Crystal	Space group	Functional	Mass per unit volume [g/cm3]	Atomisation energy per atom [eV per atom]
Ca2ScAlO5	Cc	r²SCAN	3.35	6.31